According to ωB97X-D3(BJ), the gas-phase reaction of ReF6 with CH3CH(CH3)OH to form Re(CH3CH(CH3)O)F5 by proton transfer and HF elimination has an interatomic distance R(Re-O) of the newly created bond in the first product of 1.77 Å, a Mayer bond order between the newly bonded Re and O atoms in the first product of 1.41, a q_Re (Hirshfeld, product 1) of 0.85 e, a new H–F bond length in the second product of 0.93 Å and a H–F Mayer bond order in the second product (new bond) of 0.97.